Calculated properties

Compound; Space group; Theory; Calculated band gap [eV]
β-trigermanium tetranitride; P63/m; r²SCANh; 3.6